- InAl5P2As4 [P3m1, No. 156], external pressure of 2 GPa: DFT-HSE06 calculated band gap 1.3 eV
- K2MgI4 [Cmmm]: r2SCAN0 calculated band gap 5.3 eV
- Sr2Au3AlSi4 [P-4m2]: WC calculated band gap 0.0 eV
- sodium lanthanum titanate [P4/mmm, No. 123], +2% (100) biaxial strain: HSE03 calculated band gap 3.0 eV
- Ba3Al2In4 [C2/m, No. 12], external pressure of 3 GPa: HISS calculated band gap 0.0 eV
- YLuAl2O6 [P-3m1, No. 164]: r2SCAN+rVV10 calculated band gap 4.2 eV
- Mg2Ga2S5 [P-3m1]: HSE06+D3 calculated band gap 2.4 eV
- TaCoCu2Al4 [P4/mmm, No. 123]: MS-PBEl calculated band gap 0.0 eV
- Sr4Mg5La [P4/mmm]: DFT-HSE06 calculated band gap 0.0 eV
- Tl2MnSnTe4 [I-42m, No. 121], +1% (001) biaxial strain: DFT-HSE06 calculated band gap 1.1 eV
- Zr2HfPdSi4 [Pm, No. 6], ε = +3.6% along [100], all other strain components zero: DFT-PBEsol calculated band gap 0.0 eV
- AuS2Cl [C2221, No. 20]: HSE06+D3 calculated band gap 1.7 eV
- Rb2ZnS2 [Ibam, No. 72]: revTPSS calculated band gap 2.9 eV
- CrPtF6 [P-1, No. 2]: HISS calculated band gap 4.2 eV
- Sn3Zr2SSe9 [P3m1, No. 156]: HSE06+D3 calculated band gap 1.0 eV
- LiLa2AgO2Se2 [P-4m2, No. 115], in the LiLa2AgO2S2 lattice: DFT-HSE06 calculated band gap 3.2 eV